Calculated properties

Ti₂CrMn₂Fe (space group C2/m) by DFT (r2SCAN) (remark: doubtful) -> calculated density 6.426 g cm⁻³, nearest-neighbor distance averaged over all atoms 2.513 Å, lattice constant a 8.151 Å, lattice parameter b 5.004 Å, length of lattice vector c 4.758 Å, interaxial angle β in the conventional cell 123.4 deg
CaRhSiN (space group P4/nmm) by DFT (LDA) -> calculated E_gap 0.0 eV